Calculated properties

Nb1 Se4 W1 (P-6m2) by DFT (r2SCAN) → N(E) within ~0.4 eV of EF 0.379 states/eV per atom
Al3 As2 P1 (P3m1), Fe atom occupying an Al lattice site (Fe(Al)) (next to 3 As and 1 P), site fraction 1/12 by DFT (r2SCAN) → cell length a 3.963 angstrom, lattice parameter c 9.707 angstrom, average bond length at the dopant site (4 nearest neighbors) 2.408 angstrom, ΔV/V (per-atom volumes) -0.177 %
beta-Sn3N4 (P63/m), (0001) surface, 6.9 Å film by DFT (PBE) → electron affinity χ 5.5 eV
Pd2 S2 Se1 Te1 (P2_1) by DFT (PBEsol) → energy of mixing ΔE_mix (reference states: PdSeS and PdTeS, both in space group Pca21) 8.538 meV/atom